Q: What does r2SCAN+U+rVV10 give for a (010) slab of sidorenkite (sodium manganese carbonophosphate) (remark: may be polar)?
A: The surface energy σ is 1.1 J/m².